{"compound": "hydroxylated (101) face of α-cristobalite SiO2 with 4.9 OH nm⁻² present as single silanols", "system": "band of the bend of CH bonded to two C and Ru (the 3rd highest in wavenumber of 3 such; 5 modes per cell) at the reacting site before the step O-Ru(EtCp)* + N2H4 → O-Ru(NHNH2)* + EtCpH (earlier: Ru(EtCp)(dmpd) binds at O-H and loses dmpd as Hdmpd; dmpd = 2,4-dimethylpentadienyl), 1.6 nm² surface cell", "method": "rev-vdW-DF2", "remark": "not checked against measurements", "absolute IR intensity A per cell (E-field perpendicular to the surface) [km/mol]": 68}